Computed values

crystal  symmetry  case  functional  remark  highest zone-center phonon [cm-1]
HfNi₂Si₂  I4/mmm  -  HSE06 hybrid DFT  without LO-TO splitting  501
CaZnGa₂Al  I4̄m2  (001) biaxial strain, ε∥ = +3%, ε⊥ = 0  DFT (PBEsol)  without LO-TO splitting  258